Simulation summary

[rev-vdW-DF2] cyclic C(CH3)(O)CHCHCHCH adsorbed on the Pt(111) surface (remark: this method missed its lab check): ΔE_form with CH4, H2O and H2 gases as the energy reference = 5.60 eV
[r2SCAN+rVV10] a-SiO2 (4.1 OH/nm²), inhibitor layer of acetic acid (bound by AcOH + OH* → C2H3O2* + H2O), 1.45 nm² slab cell, inhibitor loading 0.7 molecules/nm² (remark: one patch of a glass that a learned potential made; the slab has a lower form): A_vdW/A_surface, with A_vdW the area covered by the molecules' van der Waals spheres = 0.14, largest gap diameter = 11.4 angstrom, average height of each molecule's highest atom above the surface = 2.2 angstrom
[harmonic transition-state theory on RPBE//rev-vdW-DF2] the reaction Rh(MeCp)(chd)* + O* → Rh(cyclo[C(CH2)CHCHCHCH])(chd)* + OH* on Rh(111), chd: 1,3-cyclohexadiene: log10(k_f/s⁻¹) at 200 °C, per site at unit coverages = 0.3, log10(k_f/s⁻¹) at 300 °C, per site at unit coverages = 2.4, log10(k_f/s⁻¹) at 400 °C, per site at unit coverages = 4.0, common logarithm of the rate constant of the back reaction in s⁻¹ per site, at 300 °C and unit coverages = -2.8
[HSE06 on r2SCAN geometries] a-InGaO (In:Ga = 1:5), Ga atom (bonded to 4 O; 2.55 Å from the defect) at interstitial H (charge +1; as a hydroxyl; nearest metals Ga at 2.3 Å, Ga at 2.4 Å, Ga at 2.5 Å, In at 3.1 Å and In at 3.2 Å) (remark: such values missed their lab check; a learned potential made the glass): gallium-71 quadrupolar coupling C_Q = -14.1 MHz